Calculated properties

Calculations on an O atom (neighbours Zn at 1.95 Å (which has 3 O), Zn at 1.96 Å (4 O), Zn at 2.10 Å (4 O), Zn at 2.17 Å (5 O); 2.36 Å from the defect) at an O vacancy (charge +1; the missing O was bonded to 1 Ga and 2 Zn; nearest metals Zn at 1.5 Å, Zn at 1.8 Å, Ga at 2.9 Å, Zn at 3.0 Å and Zn at 3.5 Å) in amorphous Ga-Zn oxide (Ga:Zn = 1:5) with LAK on r2SCAN geometries (remark: a learned potential made the glass; it may ionize in a larger cell; this form is never the stable one in HSE06) yield a s-orbital spin population in the atom's PAW sphere of 0.007 electrons and a l = 1 projected spin population in the atom's PAW augmentation sphere of 0.062 electrons.

Calculations on the reaction AlHF2* → AlHF* + F* on Al-terminated Al3Ta(110) with rev-vdW-DF2 (remark: this method puts whole depositions too far uphill) yield a ΔE of reaction with adsorbates at infinite separation of 0.74 eV.